Simulation summary

ZnHgSSe (R3m, no. 160), +2% uniaxial strain parallel to [0001] / DFT (PBEsol) / average transverse strain: -0.603 %
InPt$_4$Gd (F$\bar{4}$3m, no. 216) / DFT (r2SCAN) / electronic density of states near the Fermi level (within about 0.2 eV): 0.513 states/eV per atom / degree of spin polarisation around E$_F$: 7.08 % / maximum spin magnetic moment on a single atom: 7.036 μ_B
ZrO$_2$ (zirconium oxide) (Pca2$_1$, no. 29), +2% biaxial strain parallel to (100), zero out-of-plane strain / mBJ / harmonic mean of the directional hole effective masses: 2.132 m0
VOF (vanadium(III) oxyfluoride) (R$\bar{3}$, no. 148) / DFT (LDA) / average volume per atom: 10.2 Å³ per atom
BiIn$_4$Ag$_3$ (Pm, no. 6) / PET-OMat-S (machine-learned potential) / G$_{VRH}$: 8.47 GPa / Young's modulus (Voigt–Reuss–Hill average): 23.85 GPa
Sn4Pb4C5Ge3 (P3m1) / PET-OMat-S (machine-learned potential) (remark: doubtful: it includes the strain energy of another functional's geometry) / formation energy from the elements: 0.90 eV per atom
Al2PAs (R3m), -1.2% biaxial strain in the (0001) plane / DFT (PBEsol) / average volume per atom: 21.3 Å³ per atom
Re$_7$W$_3$ (P3m1, no. 156) / DFT (r2SCAN) / electronic density of states near the Fermi level (within about 0.2 eV): 0.869 states/eV per atom